DFT results

Q: What does PBEsol+D3(BJ) give for monoclinic Na4SnO3 (space group Cc)?
A: The hole effective mass (harmonic mean over directions) is 2.022 m₀.

Task: estimate the r2SCAN result for orthorhombic Pb2Sn2N3F3 (space group Pmmm).
Answer: cell volume per atom 14.6 Å^3/atom

Q: What does PBE+D3 give for trigonal SrAl2Si2 (space group P-3m1) (P = 3 GPa)?
A: The cell volume per atom is 21.3 Å^3/atom.

Q: What does PBEsol give for hexagonal MgZnNF (space group P-6m2)?
A: The a-axis lattice constant is 3.510 Å, the cell parameter along the c axis is 4.460 Å, the density ρ is 4.282 g/cm³ and the average nearest-neighbor distance ⟨d_NN⟩ is 2.027 Å.